{"compound": "zinc nickel oxide (ZnNiO₃)", "space_group": "R3̄, no. 148", "system": "temperature: 300", "method": "Boltzmann equation in PET-MAD, on a structure that the potential relaxed and DFT didn't", "direction-averaged lattice thermal conductivity at 300 K from the phonon BTE with a machine-learning interatomic potential [W m⁻¹ K⁻¹]": 10.56, "BTE-calculated κ_latt in the direction of easiest heat flow at 300 K (ML interatomic potential) [W m⁻¹ K⁻¹]": 11.76, "lattice thermal conductivity along the least conductive direction at 300 K (BTE, machine-learned potential) [W m⁻¹ K⁻¹]": 8.16, "anisotropy factor κ_lat(max)/κ_lat(min) at T = 300 K from the BTE with MLIP force constants": 1.44, "isotopically pure mean κ_L at 300 K (MLIP, BTE) [W m⁻¹ K⁻¹]": 10.81, "MLIP-predicted mean relative line width of the phonon modes at 300 K from the Peierls-Boltzmann equation [%]": 1.29}
{"compound": "hexagonal HgO", "space_group": "P3₁21, no. 152", "method": "HSE06 hybrid DFT", "calculated energy band gap [eV]": 2.54, "measured": "HgO (Pnma): band gap 2.2 eV"}
{"compound": "Cu2WSe4", "space_group": "I-42m", "system": "temperature: 900, bands: hse06, carriers: electrons, doping: 19", "method": "strained cells' stresses (r2SCAN+rVV10)", "longitudinal elastic modulus (AMSET input) [GPa]": 55}
{"compound": "ordered K₀.₅Na₀.₅AlTe₂", "space_group": "P4/mcc, no. 124", "system": "(110) surface", "method": "r2SCAN+rVV10", "ionisation energy [eV]": 3.78}
{"compound": "O₄SbV", "space_group": "P2₁/m, no. 11", "method": "r2SCAN+rVV10", "crystallographic density D_x [g/cc]": 4.30, "E_compound − E_competing phases [meV atom⁻¹]": 48, "cohesive energy per atom [eV per atom]": 5.28, "measured": "O4SbV (P42/mnm): density 5980 kg/m³"}
{"compound": "F₃N", "space_group": "R3m, no. 160", "method": "r2SCAN+rVV10", "atomic volume [A^3/atom]": 14.2}
{"compound": "strontium nickel oxide (SrNiO₃)", "space_group": "C2/m, no. 12", "system": "temperature: 300", "method": "Boltzmann equation in PET-MAD, on a structure that the potential relaxed and DFT didn't", "direction-averaged lattice thermal conductivity at 300 K from the phonon BTE with a machine-learning interatomic potential [W m⁻¹ K⁻¹]": 2.38, "BTE-calculated κ_latt in the direction of easiest heat flow at 300 K (ML interatomic potential) [W m⁻¹ K⁻¹]": 3.20, "lattice thermal conductivity along the least conductive direction at 300 K (BTE, machine-learned potential) [W m⁻¹ K⁻¹]": 1.78, "anisotropy factor κ_lat(max)/κ_lat(min) at T = 300 K from the BTE with MLIP force constants": 1.80, "isotopically pure mean κ_L at 300 K (MLIP, BTE) [W m⁻¹ K⁻¹]": 2.39, "MLIP-predicted mean relative line width of the phonon modes at 300 K from the Peierls-Boltzmann equation [%]": 3.34}
{"compound": "Ba3N", "space_group": "P63/mcm", "system": "(10-10) surface", "method": "r2SCAN+rVV10", "work function [eV]": 2.67}
{"compound": "PtAu₃ intermetallic", "space_group": "P6₃/mmc, no. 194", "system": "element: Pt", "method": "r2SCAN meta-GGA", "average screening-induced shift of the platinum 4f7/2 level [eV]": 0.47}
{"compound": "lithium bismuth gold oxide (Li₂BiAuO₄)", "space_group": "I4/mcm, no. 140", "method": "HSE06 hybrid DFT", "calculated energy band gap [eV]": 1.41}
{"compound": "Na₃SnBi₂ intermetallic", "space_group": "Pmma, no. 51", "method": "r2SCAN+rVV10", "G [GPa]": 17, "elastic modulus [GPa]": 44}
{"compound": "ordered Sn₀.₂Si₀.₈", "space_group": "R3̄m, no. 166", "method": "r2SCAN meta-GGA", "bulk modulus [GPa]": 80}